{"compound": "ScRh2Ge2", "space_group": "I4/mmm, #139", "method": "r²SCAN", "mean Bader basin volume V_Bader of Sc [Å³]": 12.2, "mean Bader basin volume V_Bader of Rh [Å³]": 18.6, "mean Bader basin volume V_Bader of Ge [Å³]": 16.8}
{"compound": "C12H16N2O6S2", "space_group": "P21/c, #14", "method": "r²SCAN+rVV10", "calculated VBM–CBM gap [eV]": 3.1}
{"compound": "Zr9W4B", "space_group": "P63/mmc", "method": "r²SCAN", "mean Bader basin volume V_Bader of Zr [Å³]": 18.2, "mean Bader basin volume V_Bader of W [Å³]": 23.9, "mean Bader basin volume V_Bader of B [Å³]": 19.7}
{"compound": "Fe2MnGe", "space_group": "F-43m, #216", "method": "r²SCAN", "reflectivity at 450 nm [%]": 44, "reflectivity at 550 nm [%]": 48, "reflectivity at 633 nm [%]": 51, "reflectivity at 650 nm [%]": 51}
{"compound": "K2PaSbO6", "space_group": "P4/mmm, #123", "method": "r²SCAN", "formation energy from the elements [eV/atom]": -2.6}
{"compound": "KCuPuTe3", "space_group": "Cmcm, #63", "method": "r²SCAN+rVV10", "average K Bader charge [e]": 0.81, "average Cu Bader charge [e]": 0.18, "average Pu Bader charge [e]": 1.59, "average Te Bader charge [e]": -0.86}
{"compound": "VF3", "space_group": "P21/c", "method": "r²SCAN+U", "N_v at room temperature [cm⁻³]": 3e+20, "valence-band separation E_v1 − E_v2 within the VBM spin channel [eV]": 0.10}
{"compound": "BaAgInTe3", "space_group": "P21/m, #11", "method": "r²SCAN+rVV10", "hole mass along the b-axis [m0]": 0.25, "hole effective mass at 4° from the c* axis [m0]": 1.5, "hole eff. mass (4° from a) [m0]": 7.6}
{"compound": "RhCu2Zn5", "space_group": "I4/mmm", "method": "r²SCAN", "formation energy from the elements [eV/atom]": -0.2}
{"compound": "Li3FeV(P2O7)2", "space_group": "P1", "method": "HSE", "calculated direct band gap [eV]": 3.32}
{"compound": "K2FeBr4", "space_group": "P-1", "method": "r²SCAN+U+rVV10 shifted to the HSE06 gap", "absorption threshold for vertical transitions at α = 1 μm⁻¹ [eV]": 3.88, "calculated energy difference ΔE (absorption onset minus band gap) [eV]": 0.26, "absorption threshold for vertical transitions at α = 10 μm⁻¹ [eV]": 4.90, "coefficient of direct absorption for 589 nm light [per μm]": 0.00, "photovoltaic efficiency limit of a 0.5 μm film from direct optical transitions [%]": 0.2}
{"compound": "Ga3Al5", "space_group": "Fmmm, #69", "method": "r²SCAN", "volume-specific absorption cross-section σ_abs/V of a small sphere in H₂O (400–700 nm) [μm²/μm³]": 1.9, "volume-specific absorption cross-section σ_abs/V of a small sphere in H₂O (700–1350 nm) [μm²/μm³]": 0.72}
{"compound": "Ca(AsF6)F", "space_group": "P-1, #2", "method": "r²SCAN", "B/G ratio": 2.46, "longitudinal sound velocity [km s⁻¹]": 4.27, "transverse sound velocity [km s⁻¹]": 2.19, "mean sound velocity v_m [km s⁻¹]": 2.46, "Debye temperature T_D [K]": 315, "glass limit of κ_lat [W m⁻¹ K⁻¹]": 0.89}
{"compound": "TbAuGe", "space_group": "P63mc", "method": "r²SCAN", "shear modulus G [GPa]": 50.1, "Young modulus [GPa]": 129, "Poisson's ratio": 0.29, "crystal density [g/cm3]": 11.3, "modulus of hydrostatic compression [GPa]": 98.1, "Ranganathan–Ostoja-Starzewski anisotropy index": 0.31}
{"compound": "ThCr2Si2-type SmCo2Si2", "method": "r²SCAN", "reflectance trough wavelength [nm]": 430, "reflectance at the local minimum of the reflection spectrum [%]": 38}
{"compound": "MnOF", "space_group": "P41212", "method": "r²SCAN+U", "net magnetic moment μ [μB/atom]": 1.3}